First-principles data

HSE06 run on hexagonal GaN, chromium-on-gallium substitution, charge +1, spin 1, about C3v symmetry, nucleus: Ga with 4 N at 1.94 to 1.99 Å, 3.2 Å from the atom with the most spin, mean of 3 alike (remark: the isotropic part lacks core polarization) finished: smallest-magnitude principal value of the ⁶⁹Ga hyperfine tensor = 19.8 MHz, intermediate-magnitude principal value of the ⁶⁹Ga hyperfine tensor = 19.8 MHz, gallium-69 hyperfine parameter along the principal axis of strongest coupling = 24.3 MHz